Q: What does PBEsol give for Sb-substituted polar orthorhombic ZrO2 with Sb on 18.8% of cation sites and 4.69% of the O sites vacant to compensate it (zero external stress, one Zr26Sb6O61 SQS supercell, one domain, index 1 for the long axis and 3 for the polar axis, pointing along P relative to fluorite) (remark: not checked against measurements)?
A: The C44 is 69 GPa, the C55 is 53 GPa and the C66 is 86 GPa.

Task: estimate the RPBE//r2SCAN+rVV10 result for the reaction InCl3(CO)2* + 3 H* (on O) → In vacancy holding 3 H + InCl3(CO)2(g) at a top In atom (originally bonded to 5 O) on clean bixbyite In2O3(111) (1.78 nm² surface cell) (remark: not checked against measurements; a state may be metastable).
Answer: E_des(etch product) 0.70 eV